Calculated properties

| compound | symmetry | method | result |
|---|---|---|---|
| ScCr2Te4 (scandium chromium telluride) | C2/m, No. 12 | r2SCAN+rVV10 | elastic constant (C11) 87.9 GPa; elastic constant (C12) 33.7 GPa; elastic constant (C13) 29.6 GPa; elastic constant (C22) 93.2 GPa; elastic constant (C23) 34.7 GPa; elastic constant (C33) 98.8 GPa |
| Cs2CuAuH6 (cesium copper gold hydride) | I4/mmm, No. 139 | r2SCAN meta-GGA | electrons per atom (filled shells, Cs 5p) 6.0; band centre from the valence band top (filled shells, Cs 5p) -8.34 eV; electrons per atom (filled shells, Cu 3d) 9.8; band centre from the valence band top (filled shells, Cu 3d) -0.92 eV; electrons per atom (filled shells, Au 5d) 9.5; band centre from the valence band top (filled shells, Au 5d) -4.65 eV |